(100) Zr2NiCu surface (P21/m), film thickness 9.9 Å by HSEsol+SOC -> work function φ 3.91 eV
(10-11) CoPt4 surface (R-3m), film thickness 4.7 Å by PBEsol -> work function φ 5.69 eV